compound, case, theory, remark, "E_c (intrinsic, max. path slope, forward) [MV/cm]", "intrinsic coercive field from the maximum slope of the switching path, backward [MV/cm]"
"Al,Ce-codoped polar orthorhombic (Pca2_1) Hf₀.₅Zr₀.₅O₂ with Al on 6.25% and Ce on 3.12% of the cation sites and compensating vacancies on 1.56% of the O sites", "fully relaxed, one Zr₁₅Hf₁₄Al₂CeO₆₃ SQS, uniform shift-across (SA) switching path through Pbcm, O passing through the cation planes", LDA, the same calculation in r2SCAN+rVV10 missed its lab check; real films switch at far lower fields, 14.5, 15.0
polar orthorhombic (Pca21) HfO2 with Mo on 6.25% of the cation sites and compensating vacancies on 3.12% of the cation sites, "stress-free, one quasi-random Hf29Mo2O64 cell, uniform polarization reversal with oxygen crossing the cation planes, through Pbcm", r²SCAN+rVV10, this method missed its lab check; real films switch at far lower fields, 19.0, 22.3
polar orthorhombic (Pca21) Hf₀.₅Zr₀.₅O₂ with La on 12.5% of the cation sites and Nb on 12.5% of the cation sites, "fully relaxed, one Hf₁₂Zr₁₂La₄Nb₄O₆₄ SQS, uniform shift-across (SA) switching path through Pbcm, O passing through the cation planes", PBEsol, the same calculation in r2SCAN+rVV10 missed its lab check; real films switch at far lower fields, 13.1, 13.2
"polar orthorhombic (Pca21) ZrO2 with Al on 3.12% of the cation sites, Sc on 3.12% of the cation sites and compensating vacancies on 1.56% of the O sites", "stress-free, one quasi-random Zr30AlScO63 cell, uniform polarization reversal through the tetragonal structure", LDA, the same calculation in r2SCAN+rVV10 missed its lab check; real films switch at far lower fields, 10.5, 8.5